Calculated properties

Q: What does PBE0-D3(BJ) on r2SCAN+rVV10 geometries give for one He atom in H-free amorphous silicon oxycarbide with 9 at.% C (Si42C10O64 model) (site of lowest insertion energy in one supercell, nearest atom of the unperturbed glass 2.94 Å from its center, tightest contact He–O 2.94 Å) (remark: not checked against measurements; the glass is a bond-switching model)?
A: The solution energy (from the free gas, negative if bound) is -0.05 eV.

Q: What does optB86b-vdW on r2SCAN geometries give for the Ag_Ta defect in tantalum carbide (space group Fm-3m, No. 225) (element-rich limits at μi = μi(pure element) or where a vacancy formation energy reaches zero, other compounds neglected) (remark: not checked against measurements)?
A: The solution energy (Ta-rich, Ag from bulk Ag) is 4.89 eV and the solution energy (C-rich, Ag from bulk Ag) is 4.29 eV.

Q: What does HSE06 on r2SCAN geometries give for a single interstitial Cu atom in a-Si2N2O (charge state q = -1, electron chemical potential at midgap, average over the cells' most stable sites) (remark: not checked against measurements; a learned potential made the glass; the guest binds to a flaw of the glass in some cells)?
A: The solution energy (against a free Cu atom) is -1.08 eV.

Task: estimate the DD-PBE0 on r2SCAN geometries result for a single interstitial Mo atom in a-La2O3 (charge state q = +1, electron chemical potential at midgap, average over the cells' most stable sites) (remark: not checked against measurements; a learned potential made the glass; charge or spin leaves the guest in some cells; the glass settled further in some cells; this method may prefer other sites).
Answer: solution energy (against a free Mo atom) -3.12 eV

Q: What does DD-PBE0 on r2SCAN geometries give for an Ba-atom interstitial in amorphous SiCN:H film material with hydrogen concentration of 39 at.% (charge state q = +2, electron chemical potential at midgap, average over the cells' most stable sites) (remark: not checked against measurements; the glass is a bond-switching model; the glass settled further in some cells)?
A: The solution energy (against a free Ba atom) is -2.28 eV.

Q: What does DFT (r2SCAN) give for the Ru_N defect in niobium nitride (space group P-6m2, No. 187) (element-rich limits at μi = μi(pure element) or where a vacancy formation energy reaches zero, other compounds neglected) (remark: not checked against measurements; may not be converged with the cell's size)?
A: The solution energy (Nb-rich, Ru from bulk Ru) is 7.42 eV and the solution energy (N-rich, Ru from bulk Ru) is 10.08 eV.

Task: estimate the PBEsol on rescaled r2SCAN geometries result for H trapped at a vacancy of Cu in CuAl2 (space group I4/mcm) (H next to 2 Al, including the vacancy's formation, H taken from H2 gas, removed Cu referred to the pure element) (remark: not checked against measurements; a site further from the vacancy may bind it more).
Answer: solution energy (without zero-point energy) 1.48 eV and solution energy (with zero-point energy from r2SCAN) 1.54 eV

Q: What does rev-vdW-DF2 on r2SCAN+rVV10 geometries give for one H2 molecule in amorphous hydrogenated silicon nitride (SiN:H) with 20 atomic percent hydrogen (simulation cell Si44N62H26) (lowest-energy interstitial site of one cell, centre 2.26 Å from the nearest pristine host atom, shortest nonbonded contact H···H 2.25 Å) (remark: not checked against measurements; the glass is a bond-switching model)?
A: The solution energy (from the free gas, negative if bound) is -0.17 eV.

Task: estimate the PBEsol on r2SCAN geometries result for the Co_i defect in titanium silicon carbide (space group P6_3/mmc, No. 194) (remark: not checked against measurements).
Answer: solution energy (against bulk Co) 0.48 eV

Task: estimate the RPBE on rescaled r2SCAN geometries result for the V_Co–C complex in cobalt monosilicide (space group P2_13, No. 198) (C coordinated by 2 Co and 4 Si, vacancy formation energy included, C referenced to diamond and removed Co to elemental Co) (remark: not checked against measurements).
Answer: solution energy (without zero-point energy) 4.77 eV

Q: What does DFT (r2SCAN) give for a single interstitial Rh atom in a-HfO2 (defect charge 0, energetically preferred site of each cell, arithmetic mean over cells) (remark: not checked against measurements; a learned potential made the glass; the glass settled further in some cells)?
A: The solution energy (against bulk Rh) is 2.31 eV and the solution energy (against a free Rh atom) is -3.10 eV.

Task: estimate the DFT (r2SCAN) result for an extra Ru atom in porous organosilicate glass (SiCOH) with two methyl groups to three Si (charge state q = +1, electron chemical potential at midgap, average over the cells' most stable sites) (remark: not checked against measurements; the glass is a bond-switching model).
Answer: solution energy (against bulk Ru) 5.00 eV and solution energy (against a free Ru atom) -1.27 eV